First-principles data

Crystal  Case  Theory  Incipient H–C bond distance [Å]  Mayer bond order (MBO) of the H–C bond being formed
Ta(CH3)3Cl2 + CH3CH2OH → Ta(CH3CH2O)(CH3)2Cl2 + CH4 protolysis transition state in the gas phase  singlet-state reaction  ωB97X-D3(BJ)  1.50  0.33